MgZn2S3 (space group Cmc21); r²SCAN's bands fitted to HSE06's (with spin-orbit coupling); band gap of the bands used, in HSE06 with spin-orbit coupling 3.86 eV
Pd5AlSe2 (space group I4/mmm); phonons alone in r²SCAN, at 300 K; mean free path of electrons at 300 K in r2SCAN 3.4 nm
tetragonal tungsten silicide, (110) slab; r2SCAN meta-GGA; surface energy 2.44 J/m²
Sb(N3)Cl4 (space group P2_1/c), (010) slab; r²SCAN+rVV10; surface energy 0.12 J/m²
TiTa3N4 (space group Pm-3m); r2SCAN meta-GGA; spin polarisation of the current, negative for the minority spin 0.00 %; lowest plasma frequency of any direction 10.20 eV; highest plasma frequency of any direction 10.20 eV; resistivity times mean free path 4.8 10⁻¹⁶ Ω m²; resistivity times mean free path, along the best axis 4.8 10⁻¹⁶ Ω m²; resistivity times mean free path, along the worst axis 4.8 10⁻¹⁶ Ω m²
Ni3RhSi4 (space group Pm); r2SCAN meta-GGA; density 6.53 g/cm³; energy above competing phases 2 meV/atom; cohesive energy 5.31 eV/atom; states at Fermi level 0.24 per eV per atom
perovskite YGaO3 (space group Pnma); r2SCAN meta-GGA; shear modulus 94 GPa; Young's modulus 245 GPa
Ca3Al2Si3O12 (space group Ia-3d); HSE06, on the structure from r²SCANh; electronic permittivity in HSE06 2.98
Gd2HgS4 (space group Fd-3m); r2SCAN meta-GGA (remark: the magnetic order is undecided); largest atomic moment 6.96 μB; magnetisation 0.00 T; lead of parallel spins over the best other order -3 meV per magnetic atom
CsNiI3 (space group P63/mmc); r²SCAN with the gap of HSE06, with independent particles; film's extinction coefficient k at 365 nm 0.64; film's refractive index n at 365 nm 2.13
BaIn2 (space group Imma); r2SCAN meta-GGA; net magnetic moment 0.00 μB per atom
Heusler Co2MnGa (space group Fm-3m); r2SCAN meta-GGA; volume 11.4 Å³ per atom